Computed values

Hf3BSe3 (P2_1/m) by r²SCAN → G 60 GPa, tensile modulus 144 GPa
vacancy-ordered double perovskite rubidium hexabromostannate by r2SCAN with spin-orbit coupling → r2SCAN valence-band split-off energy 0.314 eV, spin splitting at the top of the valence band with the r2SCAN meta-GGA 0.000 meV, linear spin-splitting coefficient at the valence band maximum (r2SCAN) 0.00 eV Å, Rashba character of the spin texture around the valence band maximum in r²SCAN 0.00 %, CB-edge spin splitting Δ_c from r2SCAN 0.000 meV
ZrCuGa (P6_3/mmc) by r²SCAN → E_f -0.49 eV per atom
Pd5CdSe (P4/mmm) by r²SCAN → cell volume per atom 16.4 A^3/atom
SrZn4O5 (P3m1) by r²SCAN → E_f -1.75 eV per atom
Lu2ReIr3 (P63/mmc) by r²SCAN → mean energy for a set of vacant lattice sites 2.28 eV
CuHg2InS4 (Pmn2_1) by HSE06 → calculated band gap 0.72 eV
Lu7Ru2Te2 (Imm2) by r²SCAN → incompressibility 73 GPa